With r²SCAN, we obtain for MgAg2In [Fm-3m] a magnetization M of 0.00 Bohr magnetons per atom. With r²SCAN+U, we obtain for MnAuCl5 [I4] a magnetization M of 0.00 Bohr magnetons per atom. With HSE06, we obtain for SrBeGeO4 [Cc] a magnetization M of 0.00 Bohr magnetons per atom. With PBE, we obtain for perovskite KO3Ta a magnetization M of 0.00 Bohr magnetons per atom. With r²SCAN, we obtain for BaPrNi2O6 [R-3] (remark: 4f moments left out; the magnetic order is undecided) a magnetization M of 0.10 Bohr magnetons per atom. Calculations on AuKNa2O2 [Ibam] with r²SCAN yield a magnetization M of 0.00 Bohr magnetons per atom. Calculations on Ag3AsSe3 [R3c] with r²SCAN+D4 yield a magnetization M of 0.00 Bohr magnetons per atom. Calculations on CuFeCr4Se8 [F-43m] with r²SCAN yield a magnetization M of 0.50 Bohr magnetons per atom. With r²SCAN+rVV10, we obtain for CsCa2Cl5 [I4/mcm] a magnetization M of 0.00 Bohr magnetons per atom. Calculations on FeOs3Zr2 [P6_3/mmc] with PBE yield a magnetization M of 0.00 Bohr magnetons per atom. Calculations on SnO2 [Imm2] with r²SCAN yield a magnetization M of 0.00 Bohr magnetons per atom. Calculations on Cl9Cs3Ti2 [P6_3/mmc] with r²SCAN+rVV10 yield a magnetization M of 0.00 Bohr magnetons per atom. Calculations on BaLu2O4 [Cmcm] with r²SCAN yield a magnetization M of 0.00 Bohr magnetons per atom. With r²SCAN+U+rVV10, we obtain for B2CoF2O3 [R3] a magnetization M of 0.00 Bohr magnetons per atom. With r²SCAN+rVV10, we obtain for Mg2P2Pb [P-3m1] a magnetization M of 0.00 Bohr magnetons per atom. With r²SCAN, we obtain for Ir15Mo4P [R-3m] a magnetization M of 0.00 Bohr magnetons per atom. Calculations on BrMgS2Sb [C2/m] with r²SCAN+rVV10 yield a magnetization M of 0.00 Bohr magnetons per atom. With r²SCAN+rVV10, we obtain for CrF6Rb2 [P-3m1] (remark: the magnetic order is undecided) a magnetization M of 0.22 Bohr magnetons per atom. Calculations on Hg3CdSe4 [I-42m] with r²SCAN+rVV10 yield a magnetization M of 0.00 Bohr magnetons per atom. Calculations on Bi3IO4 [P4/mmm] with r²SCAN+D4 yield a magnetization M of 0.00 Bohr magnetons per atom. With PBE, we obtain for AlPt2 [Pnma] a magnetization M of 0.00 Bohr magnetons per atom. With r²SCAN, we obtain for AuLaSn [P-6m2] a magnetization M of 0.00 Bohr magnetons per atom. With r²SCAN, we obtain for Zr2V3Co [R-3m] a magnetization M of 0.00 Bohr magnetons per atom. Calculations on EuO4S [I-4] with r²SCAN+rVV10 yield a magnetization M of 1.17 Bohr magnetons per atom. Calculations on FNbO2 [P6/mmm] with r²SCAN yield a magnetization M of 0.00 Bohr magnetons per atom. With PBE, we obtain for D022-Ga3Ti a magnetization M of 0.00 Bohr magnetons per atom. With r²SCAN, we obtain for CoFe3P4 [Pmc2_1] a magnetization M of 0.00 Bohr magnetons per atom. With HSE06, we obtain for Hf2Lu2O7 pyrochlore a magnetization M of 0.00 Bohr magnetons per atom. Calculations on KPt4Si3 [P4/mmm] with r²SCAN yield a magnetization M of 0.00 Bohr magnetons per atom. Calculations on CuFe4S4 [Pmmn] with r²SCAN+rVV10 yield a magnetization M of 0.00 Bohr magnetons per atom. Calculations on Cu3Li5O32Re8 [P2] with r²SCAN yield a magnetization M of 0.00 Bohr magnetons per atom. With r²SCAN, we obtain for InKSn2 [P2_12_12_1] a magnetization M of 0.00 Bohr magnetons per atom.